Calculated properties

## HfTi5In6 [Immm]
HSE06 results
density of states within about 0.4 eV of the Fermi level: 0.515 states/eV per atom

## Eu2ZnCu3Ga4 [Cm]
r2SCAN results
formation energy: -0.4 eV/atom